Calculated properties

[GGA-PBEsol] Hf₃Si₈Ta₃Ti₂ (space group Pmm2, orthorhombic) (remark: doubtful: it includes the strain energy of another functional's geometry): ΔEf = -0.46 eV/atom